Relaxed structures from a DFT study of these cases:
- the Ti-F pair (Ti on Ru's site and F off-centre on a vacant Ru site) in Ru (P63/mmc); 96-site supercell
- Ti on Ru's site in Ru (P63/mmc); 96-site supercell
- F off-centre on a vacant Ru site in Ru (P63/mmc); 96-site supercell

They can include metastable forms, forms that only their symmetry keeps from distorting, and reference structures, such as a clean host or a free molecule. Many lattices were held, and may come from another functional. Learned potentials proposed many of the starting structures, and made any amorphous part.

A supercell with Ti in place of Ru and F in place of Ru (1 F, 94 Ru and 1 Ti atoms), relaxed in r2SCAN:
96
Lattice="10.8325 0 0 -5.4162 9.3812 0 0 0 12.8055" pbc="T T T"
Ti -0.063 1.6 1.065
Ru 2.782 1.599 1.076
Ru 5.418 1.562 1.068
Ru 8.104 1.571 1.071
Ru -1.371 3.923 1.071
Ru 1.376 3.927 1.053
Ru 4.06 3.904 1.072
Ru 6.775 3.906 1.073
Ru 0.001 6.249 1.073
Ru -2.706 6.254 1.068
Ru 2.704 6.256 1.073
Ru 5.419 6.259 1.072
Ru -4.056 8.518 1.076
Ru -1.358 8.602 1.055
Ru 1.359 8.601 1.073
Ru 4.057 8.571 1.053
Ru 1.36 0.778 3.218
Ru 4.062 0.787 3.197
Ru 6.77 0.782 3.211
Ru 9.474 0.774 3.207
Ru 0.005 3.135 3.207
Ru 2.702 3.127 3.197
Ru 5.417 3.127 3.206
Ru 8.132 3.123 3.2
Ru -1.354 5.472 3.211
Ru 1.354 5.469 3.207
Ru 4.06 5.474 3.207
Ru 6.771 5.472 3.206
Ru -2.713 7.815 3.197
Ru -0.005 7.821 3.203
Ru 2.711 7.819 3.207
Ru 5.413 7.823 3.197
Ru 0 1.563 5.321
Ru 2.71 1.569 5.344
Ru 5.412 1.563 5.336
Ru 8.122 1.569 5.342
Ru -1.36 3.908 5.342
Ru 4.059 3.907 5.332
Ru 6.771 3.909 5.336
Ru -2.71 6.258 5.336
Ru 0 6.257 5.335
Ru 2.705 6.256 5.338
Ru 5.416 6.257 5.332
Ru -4.066 8.595 5.344
Ru -1.359 8.602 5.347
Ru 1.352 8.598 5.335
Ru 1.359 3.909 5.358
Ru 4.065 8.595 5.358
Ru 1.351 0.783 7.489
Ru 4.057 0.787 7.48
Ru 6.765 0.779 7.466
Ru 9.484 0.784 7.474
Ru 0.001 3.121 7.474
Ru 2.708 3.12 7.473
Ru 5.415 3.127 7.469
Ru 8.125 3.127 7.472
Ru -1.354 5.478 7.466
Ru 1.354 5.475 7.475
Ru 4.061 5.473 7.463
Ru 6.77 5.474 7.469
Ru -2.715 7.82 7.48
Ru -0.004 7.82 7.473
Ru 2.706 7.817 7.475
Ru 5.422 7.821 7.473
Ru 0.014 1.555 9.614
Ru 2.686 1.555 9.616
Ru 5.422 1.567 9.596
Ru 8.109 1.573 9.583
Ru -1.37 3.917 9.583
Ru 1.361 3.903 9.608
Ru 4.067 3.914 9.597
Ru 6.771 3.908 9.603
Ru -2.708 6.248 9.596
Ru 5.414 6.247 9.597
Ru 0.001 6.256 9.597
Ru 2.709 6.254 9.597
Ru -4.066 8.623 9.616
Ru -1.359 8.602 9.617
Ru 1.353 8.598 9.597
Ru 4.071 8.596 9.608
Ru 4.097 0.781 11.721
Ru 6.772 0.787 11.736
Ru 9.423 0.779 11.704
Ru 5.417 3.128 11.735
Ru 8.133 3.122 11.741
Ru -0.025 3.177 11.704
Ru 2.734 3.162 11.725
Ru -1.358 5.468 11.736
Ru 1.356 5.474 11.732
Ru 4.067 5.47 11.742
Ru 6.77 5.471 11.735
Ru -2.69 7.788 11.721
Ru 0.001 7.817 11.737
Ru 2.707 7.815 11.732
Ru 5.399 7.777 11.725
F 1.25 0.842 12.6

A supercell with Ti in place of Ru and F in place of Ru (1 F, 94 Ru and 1 Ti atoms), relaxed in r2SCAN:
96
Lattice="10.8325 0 0 -5.4162 9.3812 0 0 0 12.8055" pbc="T T T"
Ru 2.729 1.554 1.051
Ru 5.427 1.562 1.062
Ru 8.107 1.571 1.057
Ru -1.37 3.92 1.057
Ru 1.373 3.917 1.078
Ru 4.065 3.911 1.059
Ru 6.777 3.905 1.062
Ru -2.701 6.245 1.062
Ru 0.004 6.248 1.06
Ru 2.706 6.255 1.063
Ru 5.416 6.25 1.059
Ru -4.043 8.586 1.051
Ru -1.365 8.606 1.077
Ru 1.361 8.599 1.06
Ru 4.064 8.579 1.078
Ti 0.051 1.534 1.177
Ru 4.107 0.782 3.193
Ru 6.765 0.789 3.208
Ru 9.405 0.781 3.218
Ru 5.415 3.129 3.198
Ru 8.131 3.123 3.196
Ru -0.036 3.191 3.218
Ru 2.73 3.162 3.185
Ru -1.363 5.473 3.208
Ru 1.355 5.474 3.205
Ru 4.066 5.47 3.205
Ru 6.768 5.472 3.198
Ru -2.686 7.779 3.193
Ru 0.001 7.817 3.199
Ru 2.708 7.816 3.205
Ru 5.397 7.781 3.185
F 1.352 0.783 3.904
Ru 2.751 1.592 5.339
Ru 5.414 1.567 5.343
Ru 1.359 3.907 5.329
Ru 4.059 3.907 5.338
Ru 6.769 3.91 5.338
Ru -2.713 6.255 5.343
Ru 0 6.257 5.341
Ru 2.707 6.255 5.343
Ru 5.416 6.258 5.338
Ru -4.065 8.548 5.339
Ru -1.354 8.599 5.322
Ru 1.351 8.598 5.341
Ru 4.066 8.596 5.329
Ru -0.058 1.597 5.353
Ru 8.111 1.577 5.358
Ru -1.372 3.914 5.358
Ru 1.35 0.784 7.469
Ru 4.061 0.786 7.46
Ru 6.765 0.779 7.474
Ru 9.478 0.784 7.469
Ru -0.002 3.126 7.469
Ru 2.709 3.123 7.471
Ru 5.416 3.129 7.473
Ru 8.122 3.129 7.477
Ru -1.354 5.478 7.474
Ru 1.354 5.473 7.469
Ru 4.061 5.473 7.474
Ru 6.769 5.472 7.473
Ru -2.712 7.817 7.46
Ru -0.003 7.82 7.472
Ru 2.708 7.817 7.469
Ru 5.42 7.819 7.471
Ru 0 1.564 9.628
Ru 2.713 1.567 9.595
Ru 5.416 1.563 9.601
Ru 8.125 1.566 9.598
Ru -1.355 3.907 9.598
Ru 1.359 3.907 9.603
Ru 4.06 3.906 9.606
Ru 6.771 3.908 9.608
Ru -2.707 6.255 9.601
Ru 0.003 6.255 9.604
Ru 2.708 6.254 9.6
Ru 5.418 6.258 9.606
Ru -4.063 8.593 9.595
Ru -1.354 8.6 9.614
Ru 1.355 8.596 9.604
Ru 4.066 8.596 9.603
Ru 1.36 0.778 11.728
Ru 4.064 0.782 11.735
Ru 6.774 0.779 11.731
Ru 9.486 0.784 11.743
Ru 0.002 3.12 11.743
Ru 2.705 3.119 11.75
Ru 5.417 3.124 11.737
Ru 8.132 3.123 11.741
Ru -1.35 5.47 11.731
Ru 1.359 5.468 11.737
Ru 4.062 5.473 11.732
Ru 6.774 5.474 11.737
Ru -2.708 7.816 11.735
Ru 0.001 7.817 11.743
Ru 2.714 7.816 11.737
Ru 5.422 7.824 11.75

A supercell with Ti in place of Ru and F in place of Ru (1 F, 94 Ru and 1 Ti atoms), relaxed in r2SCAN:
96
Lattice="10.8325 0 0 -5.4162 9.3812 0 0 0 12.8055" pbc="T T T"
Ru 8.103 1.521 1.061
Ti 0.011 1.557 1.071
Ru 2.728 1.571 1.063
Ru 5.417 1.561 1.079
Ru -1.327 3.948 1.061
Ru 1.368 3.927 1.064
Ru 4.056 3.909 1.065
Ru 6.729 3.933 1.056
Ru -2.705 6.255 1.079
Ru -0.001 6.251 1.064
Ru 2.703 6.257 1.061
Ru 5.413 6.259 1.065
Ru -4.059 8.578 1.063
Ru -1.361 8.603 1.061
Ru 1.357 8.602 1.064
Ru 4.053 8.579 1.064
F 8.126 3.126 2.484
Ru 6.753 0.744 3.218
Ru 9.494 0.731 3.233
Ru 1.358 0.779 3.216
Ru 4.061 0.782 3.206
Ru 0.052 3.139 3.233
Ru 2.7 3.132 3.195
Ru 5.373 3.129 3.213
Ru -1.33 5.506 3.218
Ru 1.356 5.474 3.209
Ru 4.061 5.473 3.205
Ru 6.747 5.509 3.213
Ru -2.709 7.818 3.206
Ru 0.003 7.816 3.198
Ru 2.708 7.815 3.209
Ru 5.408 7.822 3.195
Ru -0.006 1.567 5.313
Ru 2.712 1.567 5.348
Ru 5.424 1.567 5.326
Ru 8.119 1.588 5.334
Ru -1.378 3.901 5.334
Ru 4.056 3.91 5.34
Ru 6.792 3.896 5.328
Ru -2.708 6.245 5.326
Ru 0.007 6.261 5.343
Ru 2.71 6.253 5.344
Ru 5.412 6.259 5.34
Ru -4.063 8.594 5.348
Ru -1.354 8.599 5.341
Ru 1.351 8.59 5.343
Ru 1.369 3.913 5.351
Ru 4.066 8.585 5.351
Ru 1.353 0.783 7.469
Ru 4.069 0.781 7.466
Ru 6.777 0.782 7.462
Ru 9.474 0.784 7.464
Ru -0.004 3.13 7.464
Ru 2.708 3.124 7.474
Ru 5.423 3.132 7.462
Ru 8.127 3.125 7.454
Ru -1.351 5.467 7.462
Ru 1.354 5.474 7.471
Ru 4.066 5.47 7.47
Ru 6.77 5.465 7.462
Ru -2.704 7.813 7.466
Ru -0.001 7.818 7.476
Ru 2.707 7.817 7.471
Ru 5.419 7.819 7.474
Ru -0.002 1.565 9.61
Ru 2.713 1.567 9.597
Ru 5.419 1.566 9.591
Ru 8.12 1.568 9.596
Ru -1.36 3.91 9.596
Ru 1.358 3.908 9.6
Ru 4.064 3.907 9.607
Ru 6.771 3.909 9.603
Ru -2.708 6.25 9.591
Ru -0.004 6.253 9.606
Ru 2.71 6.253 9.598
Ru 5.419 6.253 9.607
Ru -4.063 8.594 9.597
Ru -1.354 8.6 9.604
Ru 1.354 8.603 9.606
Ru 4.065 8.597 9.6
Ru 1.358 0.779 11.726
Ru 4.064 0.785 11.732
Ru 6.774 0.78 11.744
Ru 9.465 0.776 11.735
Ru -0.001 3.141 11.735
Ru 2.702 3.124 11.737
Ru 5.417 3.132 11.746
Ru 8.128 3.125 11.731
Ru -1.351 5.47 11.744
Ru 1.354 5.474 11.729
Ru 4.06 5.474 11.734
Ru 6.767 5.47 11.746
Ru -2.71 7.814 11.732
Ru -0.002 7.819 11.734
Ru 2.707 7.817 11.729
Ru 5.416 7.824 11.737

A supercell with Ti in place of Ru and F in place of Ru (1 F, 94 Ru and 1 Ti atoms), relaxed in r2SCAN:
96
Lattice="10.8325 0 0 -5.4162 9.3812 0 0 0 12.8055" pbc="T T T"
Ti 0 1.564 1.032
Ru 2.73 1.567 1.078
Ru 5.416 1.56 1.064
Ru 8.103 1.567 1.078
Ru -1.368 3.926 1.078
Ru 1.368 3.926 1.078
Ru 4.055 3.905 1.062
Ru 6.777 3.905 1.062
Ru -2.705 6.256 1.064
Ru 0 6.252 1.063
Ru 2.705 6.256 1.064
Ru 5.416 6.262 1.062
Ru -4.054 8.579 1.078
Ru -1.356 8.601 1.063
Ru 1.356 8.601 1.063
Ru 4.054 8.579 1.078
Ru 1.387 0.763 3.204
Ru 4.062 0.777 3.203
Ru 6.77 0.777 3.203
Ru 9.446 0.763 3.204
Ru 2.708 3.127 3.209
Ru 5.416 3.129 3.194
Ru 8.125 3.127 3.209
Ru 0 3.165 3.204
Ru -1.35 5.475 3.203
Ru 1.35 5.475 3.203
Ru 4.064 5.472 3.194
Ru 6.769 5.472 3.194
Ru -2.704 7.82 3.203
Ru 0 7.818 3.198
Ru 2.704 7.82 3.203
Ru 5.416 7.818 3.209
F 0 1.564 4.609
Ru 5.416 1.559 5.334
Ru 4.063 3.909 5.335
Ru 6.77 3.909 5.335
Ru -2.704 6.256 5.334
Ru 0 6.255 5.34
Ru 2.704 6.256 5.334
Ru 5.416 6.253 5.335
Ru -1.353 8.599 5.34
Ru 1.353 8.599 5.34
Ru 2.756 1.567 5.354
Ru 8.077 1.567 5.354
Ru -1.381 3.949 5.354
Ru 1.381 3.949 5.354
Ru -4.041 8.556 5.354
Ru 4.041 8.556 5.354
Ru 1.336 0.792 7.468
Ru 4.072 0.778 7.476
Ru 6.76 0.778 7.476
Ru 9.497 0.792 7.468
Ru 0 3.106 7.468
Ru 2.701 3.123 7.46
Ru 5.416 3.128 7.475
Ru 8.132 3.123 7.46
Ru -1.356 5.483 7.476
Ru 1.356 5.483 7.476
Ru 4.063 5.472 7.475
Ru 6.769 5.472 7.475
Ru -2.7 7.811 7.476
Ru 0 7.818 7.474
Ru 2.7 7.811 7.476
Ru 5.416 7.826 7.46
Ru 0 1.564 9.603
Ru 2.709 1.565 9.59
Ru 5.416 1.567 9.606
Ru 8.124 1.565 9.59
Ru -1.355 3.909 9.59
Ru 1.355 3.909 9.59
Ru 4.06 3.908 9.601
Ru 6.772 3.908 9.601
Ru -2.711 6.253 9.606
Ru 0 6.254 9.604
Ru 2.711 6.253 9.606
Ru 5.416 6.257 9.601
Ru -4.063 8.598 9.59
Ru -1.354 8.599 9.604
Ru 1.354 8.599 9.604
Ru 4.063 8.598 9.59
Ru 1.365 0.776 11.723
Ru 4.058 0.783 11.736
Ru 6.774 0.783 11.736
Ru 9.468 0.776 11.723
Ru 0 3.139 11.723
Ru 2.7 3.123 11.73
Ru 5.416 3.127 11.738
Ru 8.132 3.123 11.73
Ru -1.354 5.468 11.736
Ru 1.354 5.468 11.736
Ru 4.062 5.472 11.738
Ru 6.77 5.472 11.738
Ru -2.711 7.82 11.736
Ru 0 7.818 11.734
Ru 2.711 7.82 11.736
Ru 5.416 7.827 11.73

A supercell with Ti in place of Ru and F in place of Ru (1 F, 94 Ru and 1 Ti atoms), relaxed in r2SCAN:
96
Lattice="10.8325 0 0 -5.4162 9.3812 0 0 0 12.8055" pbc="T T T"
Ti 0.016 1.62 1.067
Ru 2.711 1.578 1.067
Ru 5.404 1.56 1.067
Ru 8.033 1.631 1.067
Ru -1.372 3.927 1.067
Ru 4.055 3.907 1.067
Ru 6.776 3.918 1.067
Ru 1.395 3.961 1.067
Ru -2.703 6.263 1.067
Ru -0.003 6.255 1.067
Ru 2.709 6.275 1.067
Ru 5.413 6.256 1.067
Ru -4.024 8.546 1.067
Ru -1.363 8.599 1.067
Ru 1.344 8.597 1.067
F 4.44 9.318 1.067
Ru 1.356 0.765 3.208
Ru 4.052 0.786 3.209
Ru 6.766 0.774 3.199
Ru 9.442 0.766 3.244
Ru 0.01 3.139 3.208
Ru 2.703 3.124 3.202
Ru 5.415 3.127 3.207
Ru 8.125 3.135 3.207
Ru -1.354 5.468 3.209
Ru 1.354 5.476 3.207
Ru 4.062 5.481 3.188
Ru 6.772 5.475 3.203
Ru -2.696 7.815 3.217
Ru -0.004 7.818 3.205
Ru 2.731 7.823 3.213
Ru 5.408 7.803 3.236
Ru -0.001 1.562 5.318
Ru 2.708 1.567 5.348
Ru 5.418 1.561 5.338
Ru 8.126 1.566 5.323
Ru -1.357 3.908 5.344
Ru 1.363 3.909 5.347
Ru 4.063 3.909 5.332
Ru 6.773 3.906 5.339
Ru -2.707 6.251 5.336
Ru 0.002 6.254 5.335
Ru 2.708 6.255 5.331
Ru 5.419 6.255 5.331
Ru -4.061 8.591 5.343
Ru -1.35 8.601 5.342
Ru 1.358 8.595 5.331
Ru 4.066 8.587 5.346
Ru 1.35 0.778 7.47
Ru 4.067 0.781 7.47
Ru 6.772 0.779 7.47
Ru 9.48 0.783 7.47
Ru 0.002 3.121 7.47
Ru 2.709 3.126 7.47
Ru 5.419 3.125 7.47
Ru 8.129 3.122 7.47
Ru -1.351 5.474 7.47
Ru 1.356 5.475 7.47
Ru 4.063 5.472 7.47
Ru 6.771 5.468 7.47
Ru -2.702 7.812 7.47
Ru 0.005 7.815 7.47
Ru 2.707 7.814 7.47
Ru 5.422 7.815 7.47
Ru -0.001 1.562 9.622
Ru 2.708 1.567 9.592
Ru 5.418 1.561 9.602
Ru 8.126 1.566 9.616
Ru -1.357 3.908 9.596
Ru 1.363 3.909 9.593
Ru 4.063 3.909 9.607
Ru 6.773 3.906 9.601
Ru -2.707 6.251 9.604
Ru 0.002 6.254 9.605
Ru 2.708 6.255 9.609
Ru 5.419 6.255 9.609
Ru -4.061 8.591 9.597
Ru -1.35 8.601 9.598
Ru 1.358 8.595 9.609
Ru 4.066 8.587 9.594
Ru 1.356 0.765 11.731
Ru 4.052 0.786 11.731
Ru 6.766 0.774 11.741
Ru 9.442 0.766 11.696
Ru 0.01 3.139 11.732
Ru 2.703 3.124 11.738
Ru 5.415 3.127 11.733
Ru 8.125 3.135 11.733
Ru -1.354 5.468 11.731
Ru 1.354 5.476 11.732
Ru 6.772 5.475 11.736
Ru -2.696 7.815 11.723
Ru -0.004 7.818 11.735
Ru 2.731 7.823 11.727
Ru 5.408 7.803 11.704
Ru 4.062 5.481 11.752
